Calculated properties

[r2SCAN] La3Y2Si5 (space group C2/m): formation energy = -0.8 eV per atom
[r2SCAN] Fe6CoRh2 (space group I4/mmm): volume = 12 Å³ per atom
[r2SCAN+rVV10] Pb3Sb2 (space group R-3m), without spin polarization: volume = 32 Å³ per atom
[r2SCAN] Tl2Hg3PoTe3 (space group P-1): electronic permittivity by r2SCAN = 14.43
[r2SCAN+rVV10] RhNb2O7 (space group C2/c): magnetic moment = 0.0 μB per atom
[r2SCAN] Ba3MoS6 (space group C2): density = 4.12 g/cm³, energy above competing phases = 78 meV/atom, cohesive energy = 4.63 eV/atom
[r2SCAN] Sr2Co2ScN3 (space group Pmc2_1): magnetic moment = 0.0 μB per atom
[r2SCAN+U] GaTiO3 (space group P-31m), without spin polarization: density = 4.10 g/cm³
[r2SCAN+U] AlMo(BO3)2 (space group Pnn2): shear modulus = 86 GPa, Young's modulus = 221 GPa
[r2SCAN+rVV10] Zn4SnP4 (space group P4_2/nmc), without spin polarization: volume = 20 Å³ per atom
[r2SCAN] PbTiO3 (PTO) (space group P2/c): density = 5.90 g/cm³, energy above competing phases = 52 meV/atom, cohesive energy = 5.70 eV/atom; vs experiment: PbTiO3 (tetragonal, P4mm): density 7.94 g/cm³ (calculated from crystal structure)
[r2SCAN] Mn2Pt (space group P4/mmm): formation energy = -0.6 eV per atom
[r2SCAN+U] Bi2Mn2O7 (space group Fd-3m): volume = 12 Å³ per atom
[r2SCAN] Ge2N (space group I-4): magnetic moment = 0.0 μB per atom
[r2SCAN+rVV10] GaMoTe2 (space group P-1): volume = 25 Å³ per atom
[DFT (HSE06)] BaNi4O8 (space group R-3m): band gap of the HSE06 run from which G0W0 starts = 1.61 eV
[r2SCAN] YMn4Sn (space group F-43m): computed band gap = 0.0 eV
[r2SCAN] Fe6Al9Ge (space group P4mm): formation energy = -0.2 eV per atom
[HSE06] Cr2SiO6 (space group P4_2/mnm): Young's modulus in HSE06 = 345 GPa, shear modulus = 132.5 GPa, bulk modulus in HSE06 = 287 GPa
[r2SCAN] Cu3ScO3 (space group P2/c): density = 5.44 g/cm³, energy above competing phases = 67 meV/atom, cohesive energy = 5.10 eV/atom
[r2SCAN] VCrAl (space group P-3m1), (11-21) surface: work function = 4.1 eV
[r2SCAN] Mg4Cd2Pb3 (space group Immm): bulk modulus = 40 GPa
[r2SCAN+U] AlW3Mo2O12 (space group Cmmm): density = 7.89 g/cm³, energy above competing phases = 33 meV/atom
[r2SCAN] Ti4MnAl3 (space group P4/mmm): density = 4.20 g/cm³, energy above competing phases = 46 meV/atom, cohesive energy = 4.45 eV/atom, states at Fermi level = 0.58 per eV per atom